electron ionization of gaseous Co(SiCl₃)(CO)₃ with neutral loss of Co(SiCl₃)(CO)₂ to leave CO⁺ and 2 free electrons by B2GP-PLYP-D3(BJ)//ωB97X-D3(BJ) (remark: not checked against measurements; the double hybrid and the other functionals disagree; a ground state's spin is unsure) -> thermodynamic energy threshold E_thr at 0 K 16.95 eV
the gas-phase dissociative ionization e⁻ + GeH(OMe)3 → GeH(OMe)2⁺ + OCH3 + 2 e⁻ by ωB97M-V//ωB97X-D3(BJ) (remark: not checked against measurements) -> thermodynamic energy threshold E_thr at 0 K 10.86 eV
CH₂F⁺ formation from gas-phase CH₂FBr (e⁻ + CH₂FBr → CH₂F⁺ + Br + 2e⁻) by r2SCAN-D4//ωB97X-D3(BJ) -> thermodynamic energy threshold E_thr at 0 K 12.10 eV
gas-phase DEA reaction As(O)H + e⁻ → AsO + H⁻ by PBE0-D3(BJ)//ωB97X-D3(BJ) (remark: not checked against measurements) -> thermodynamic energy threshold E_thr at 0 K 1.83 eV
electron-impact fragmentation of IrOCl₃ gas into the cation IrOCl₂⁺ and the atomic anion Cl⁻ by ωB97M-V//ωB97X-D3(BJ) (remark: not checked against measurements) -> thermodynamic energy threshold E_thr at 0 K 8.23 eV
gas-phase dissociative ionization e⁻ + BCl(NMe2)2 → B(NMe2)2 + Cl⁺ + 2 e⁻ by PBE0-D3(BJ)//ωB97X-D3(BJ) (remark: not checked against measurements) -> thermodynamic energy threshold E_thr at 0 K 18.11 eV
the gas-phase dissociative ionization e⁻ + Si(SH)3 → Si(SH)2 + SH⁺ + 2 e⁻ by CCSD(T)//ωB97X-D3(BJ) (remark: not checked against measurements) -> thermodynamic energy threshold E_thr at 0 K 12.22 eV
gas-phase dissociative ionization e⁻ + TiCpCl → TiCp + Cl⁺ + 2 e⁻ by CCSD(T)//ωB97X-D3(BJ) (remark: not checked against measurements; a ground state's spin is unsure) -> thermodynamic energy threshold E_thr at 0 K 18.41 eV
gas-phase ion-pair formation e⁻ + Si(GeH3)(OMe)3 → Si(GeH3)(OMe)2⁺ + OCH3⁻ + e⁻ by ωB97M-V//ωB97X-D3(BJ) (remark: not checked against measurements) -> thermodynamic energy threshold E_thr at 0 K 9.44 eV
electron-impact fragmentation of CuCl(PF₃) gas into the cation Cu(PF₃)⁺ and the atomic anion Cl⁻ by ωB97M-V//ωB97X-D3(BJ) (remark: not checked against measurements) -> thermodynamic energy threshold E_thr at 0 K 7.76 eV
dissociative ionization of gaseous CClBr into CBr + Cl⁺ + 2 e⁻ by electron impact by CCSD(T)//ωB97X-D3(BJ) -> thermodynamic energy threshold E_thr at 0 K 16.23 eV
gas-phase dissociative electron attachment e⁻ + Sc(SiMe3)Cl2 → ScCl2⁻ + SiMe3 by ωB97M-V//ωB97X-D3(BJ) (remark: not checked against measurements) -> thermodynamic energy threshold E_thr at 0 K 0.70 eV
gas-phase dissociative electron attachment e⁻ + ZrPhCl3 → ZrCl3 + Ph⁻ by ωB97M-V//ωB97X-D3(BJ) (remark: not checked against measurements) -> thermodynamic energy threshold E_thr at 0 K 2.29 eV
NbF₃⁺ formation from gas-phase NbOF₃ (e⁻ + NbOF₃ → NbF₃⁺ + O + 2e⁻) by ωB97M-V//ωB97X-D3(BJ) (remark: not checked against measurements) -> thermodynamic energy threshold E_thr at 0 K 15.92 eV
electron-attachment-induced fragmentation of vapor-phase BBrI into BI⁻ and neutral Br by PBE0-D3(BJ)//ωB97X-D3(BJ) (remark: not checked against measurements) -> thermodynamic energy threshold E_thr at 0 K 2.51 eV
the gas-phase dissociative ionization e⁻ + ZnCl(NH2) → ZnCl + NH2⁺ + 2 e⁻ by r2SCAN-D4//ωB97X-D3(BJ) (remark: not checked against measurements) -> thermodynamic energy threshold E_thr at 0 K 14.41 eV
SiCl₂Br⁺ formation from gas-phase SiCl₂Br₂ (e⁻ + SiCl₂Br₂ → SiCl₂Br⁺ + Br + 2e⁻) by ωB97M-V//ωB97X-D3(BJ) (remark: not checked against measurements) -> thermodynamic energy threshold E_thr at 0 K 11.53 eV
electron-impact ion-pair formation from gas-phase GaBr₃(C₂H₄) producing GaBr₃⁻ and C₂H₄⁺ by CCSD(T)//ωB97X-D3(BJ) (remark: not checked against measurements) -> thermodynamic energy threshold E_thr at 0 K 8.86 eV
POBr⁺ formation from gas-phase POBr₂ (e⁻ + POBr₂ → POBr⁺ + Br + 2e⁻) by B2GP-PLYP-D3(BJ)//ωB97X-D3(BJ) (remark: not checked against measurements) -> thermodynamic energy threshold E_thr at 0 K 11.66 eV
gas-phase dissociative ionization e⁻ + ZnEt(OEt) → ZnEt⁺ + OEt + 2 e⁻ by r2SCAN-D4//ωB97X-D3(BJ) (remark: not checked against measurements; a structure keeps a stray imaginary mode) -> thermodynamic energy threshold E_thr at 0 K 10.56 eV
gas-phase DEA reaction SiH₂Cl + e⁻ → SiH₂ + Cl⁻ by ωB97M-V//ωB97X-D3(BJ) (remark: not checked against measurements) -> thermodynamic energy threshold E_thr at 0 K 0.02 eV
the gas-phase dissociative electron attachment e⁻ + CHF2CF2CH2F → CHF2CFCH2F⁻ (as loosely held pieces) + F, parent molecule: 1,1,2,2,3-pentafluoropropane by B2GP-PLYP-D3(BJ)//ωB97X-D3(BJ) (remark: not checked against measurements) -> thermodynamic energy threshold E_thr at 0 K 2.22 eV
gas-phase dissociative ionization e⁻ + Mg(iPr-amd) → Mg⁺ + iPr-amd + 2 e⁻, iPr-amd: N,N'-diisopropylacetamidinato by ωB97M-V//ωB97X-D3(BJ) (remark: not checked against measurements) -> thermodynamic energy threshold E_thr at 0 K 9.97 eV
electron-attachment-induced fragmentation of vapor-phase ReO₂Cl into ReO₂⁻ and neutral Cl by CCSD(T)//ωB97X-D3(BJ) (remark: not checked against measurements; some of this molecule's thresholds have a large triples correction) -> thermodynamic energy threshold E_thr at 0 K 2.30 eV